{"compound": "cubic Ir7Cu", "space_group": "Fm-3m, No. 225", "system": "neutral iridium-on-copper antisite (Ir_{Cu}), 32-atom cell", "method": "DFT (r2SCAN)", "density of electronic states g(E) within roughly 0.4 eV on either side of the Fermi level [states/eV per atom]": 0.956}
{"compound": "tetragonal VZn2Ga", "space_group": "P4/mmm, No. 123", "method": "hybrid DFT (HSE06)", "density of electronic states g(E) within roughly 0.4 eV on either side of the Fermi level [states/eV per atom]": 0.231}
{"compound": "trigonal LaPdTl", "space_group": "P31m, No. 157", "system": "neutral interstitial nitrogen atom (N_{i}), 27-atom cell", "method": "DFT (PBEsol)", "density of electronic states g(E) within roughly 0.4 eV on either side of the Fermi level [states/eV per atom]": 0.637}
{"compound": "hexagonal Y2NiSi3", "space_group": "P6/mmm, No. 191", "system": "neutral interstitial boron atom (B_{i}), 24-atom cell", "method": "DFT (PBEsol)", "density of electronic states g(E) within roughly 0.4 eV on either side of the Fermi level [states/eV per atom]": 0.355}
{"compound": "monoclinic Fe3Co2Pt3Ni4", "space_group": "Pm, No. 6", "method": "DFT (r2SCAN)", "density of electronic states g(E) within roughly 0.4 eV on either side of the Fermi level [states/eV per atom]": 0.550, "spin polarization around the Fermi energy [%]": -44.56, "largest atomic spin magnetic moment [μ_B]": 3.295}
{"compound": "cubic Co7Ni", "space_group": "Fm-3m, No. 225", "method": "DFT (PBEsol)", "density of electronic states g(E) within roughly 0.4 eV on either side of the Fermi level [states/eV per atom]": 1.111, "spin polarization around the Fermi energy [%]": -62.61, "arithmetic mean of the Voigt and Reuss shear moduli [GPa]": 106.8, "isotropic Young's modulus in the Voigt–Reuss–Hill (VRH) scheme [GPa]": 278.4, "elastic stiffness coefficient c11 [GPa]": 311.5, "elastic stiffness coefficient c12 [GPa]": 198.9}
{"compound": "Hf2Ge", "space_group": "P-62m", "system": "Zr substituting for Hf (11-fold site), 1 in 18", "method": "vdW-DF-cx", "density of electronic states g(E) within roughly 0.4 eV on either side of the Fermi level [states/eV per atom]": 0.549}
{"compound": "NiAs-type TiSe", "space_group": "P63/mmc, No. 194", "system": "hafnium substituting for titanium (Hf_{Ti}), 1 in 18", "method": "r2SCAN+rVV10", "density of electronic states g(E) within roughly 0.4 eV on either side of the Fermi level [states/eV per atom]": 0.624}